Calculated properties

Calculations on trigonal RhKTe2 (P-3m1) with r²SCAN+D3(BJ)-ATM yield a theoretical electronic band gap of 0.70 eV.
With HSEsol, we obtain for tetragonal Nb2Ta2GeSi (P4mm) a DOS near E_F (about ±0.2 eV) of 0.364 states/eV per atom.
Calculations on rhombohedral In2Zn3O6 (R3m) with r2SCAN yield a formation energy from the elements of -1.65 eV atom⁻¹.
With HSE06+BSE, we obtain for BaMoO4 (P21/m) a binding energy of the first direct exciton of 2.278 eV, an E_X (lowest bright state) of 4.338 eV and a n at 589 nm including e–h interaction of 1.950.